## Ba11SrLu23AgO48 (space group P1)
HSE06 results
calculated band gap with spin-orbit coupling: 1.78 eV

## Mg3Hf4Co4Cu3Sb7 (3-1-24) (space group R3), non-spin-polarized
r²SCAN results
remark: may be polar
surface energy: 1.45 J/m²

## CdF2·2H2O (space group C2221)
r²SCAN+rVV10 results
volume: 9.0 Å³ per atom

## BaAl2HfO6 (space group C2)
HSE06 results
calculated least direct gap: 6.18 eV

## ScIr3Ga2 (111) (space group Cmmm)
r²SCAN results
work function: 4.37 eV

## CdSn27O42 (space group R3)
rev-vdW-DF2 results
formation energy: -1.58 eV per atom

## Ga2Ge2O7 (space group Fd-3m)
PBEsol results
magnetic moment: 0.00 μB per atom

## CuHgSI (space group Pna21)
r²SCAN+rVV10 results
density: 6.81 g/cm³
cohesive energy: 2.62 eV/atom
experiment: CuHgSI (orthorhombic, low-temperature): density = 6.71 g/cm³

## Al2AsP (space group I-42d)
HSE06+D3 results
volume: 20.9 Å³ per atom

## CaInGaO4 (space group Pnma)
HSE06 results
magnetic moment: 0.00 μB per atom

## K2NaSrCaY3Mn4O16 (space group P-1)
r²SCAN results
volume: 12.2 Å³ per atom

## Ba7LaIn4Ta4O24 (space group P-42m), neutral missing O atom (v_O), under oxygen-rich conditions
r²SCAN results
formation energy: 4.36 eV

## Na2La2Ti2GeO10 (space group I4/mmm), face: (0 0 1)
r²SCAN, with faces that a learned potential relaxed and DFT didn't results
formation energy of a 5 nm particle, from slabs that a learned potential relaxed and DFT didn't: -2.926 eV per atom

## MgHfF6 (space group R-3)
r²SCAN results
density: 4.38 g/cm³
energy above competing phases: -10 meV/atom
cohesive energy: 5.66 eV/atom

## CsRbW3Tc3Sb3Se3 (space group P21/m)
r²SCAN+rVV10 results
bulk modulus: 34 GPa

## Te4S5 (space group C2), interstitial H atom (H_i)
r²SCAN+rVV10, against HSE06's band edges results
defect's deepest level, from the nearer band edge: 0.79 eV
defect's donor level, below the conduction-band bottom: 0.80 eV
defect's acceptor level, above the valence-band top: 0.98 eV
formation energy of interstitial H⁺ at the valence-band top: 0.41 eV

## CsAlAs2S5 (space group P1)
r²SCAN results
magnetic moment: 0.00 μB per atom

## KBa2Si (space group Cmcm)
r²SCAN+rVV10 results
remark: the magnetic order is undecided
largest atomic moment: 0.10 μB
magnetisation: 0.04 T
size of the spin polarisation at Fermi level: 3 %

## NaTi9S16 (space group P-3m1)
r²SCAN results
magnetic moment: 0.00 μB per atom

## MnGaSbO6 (space group P42nm)
r²SCAN+U results
largest atomic moment: 2.64 μB
magnetisation: 0.38 T
lead of parallel spins over the best other order: 1 meV per magnetic atom

## In4Se5 (space group Pbcm)
r²SCAN+rVV10 results
formation energy: -0.61 eV per atom

## Cu(NH3)2Br (space group C2/c)
HSE06 results
calculated least direct gap: 3.50 eV
calculated band gap with spin-orbit coupling: 3.49 eV

## LiMn6Ge6 (space group P6/mmm)
r²SCAN results
remark: the magnetic order is undecided
magnetic moment: 1.10 μB per atom

## In2GeTe6 (space group C2/c), (22-1) surface
r²SCAN+rVV10 results
remark: perhaps lowered by a distortion
surface energy: 0.24 J/m²

## AgAu2Zn2 (space group C2/m)
r²SCAN results
density: 13.10 g/cm³
energy above competing phases: 26 meV/atom
cohesive energy: 2.68 eV/atom
states at Fermi level: 0.23 per eV per atom

## LiSr15(O2)16 (100) (space group C2)
r²SCAN results
surface energy: 0.33 J/m²

## RbKNa2Bi2Si2O7(CO3)2 (space group P1)
r²SCAN+rVV10 results
calculated band gap: 4.12 eV

## KMgBi (space group P4/nmm)
G0W0@r²SCAN (with r²SCAN's spin-orbit coupling added) results
calculated least direct gap by G0W0 with spin-orbit coupling: 0.86 eV
calculated excess of the least direct gap over the band gap by G0W0 with spin-orbit coupling: 0.00 eV

## Be3VN3 (space group P-6m2)
r²SCAN results
density: 3.94 g/cm³
energy above competing phases: 38 meV/atom
cohesive energy: 5.55 eV/atom

## Mg5Zn2O7 (space group C2/m)
HSE06 results
calculated band gap: 4.64 eV

## K2NiF4-type CaNdAlO4 (space group I4mm)
HSE06 results
remark: 4f levels left out
calculated least direct gap: 5.16 eV

## Lu2C (space group P-3m1)
r²SCAN results
formation energy: -0.44 eV per atom